alpha-gallium(III) nitride, Cd–vacancy complex (Cd_Ga–V_N), charge +1, spin 1/2, about Cs symmetry, nucleus: N with 4 Ga at 1.90 to 1.97 Å, 3.65 Å from the atom with the most spin, mean of 2 alike
functional: r2SCAN on HSE06 geometries
remark: this charge is never the stable one
¹⁴N nuclear quadrupole coupling constant: 0.69 MHz
integrated spin magnetization in the atom's Voronoi volume: 0.031 electrons